Compound & Symmetry & Case & Theory & Mean distance to the nearest neighbour [Å] & Mean distance from the S site to its 4 nearest neighbours [Å] \\
\hline
tetragonal Cu$_{2}$MnS$_{4}$Sn & I$\bar{4}$2m & at the lattice parameters of Cu$_{2}$MnSnSe$_{4}$ & PBEsol & 2.433 & 2.461 \\